Computed values

DFT-r2SCAN run on TmAcSc₂O₆ [Pmc2₁] finished: energy of formation = -3.82 eV per atom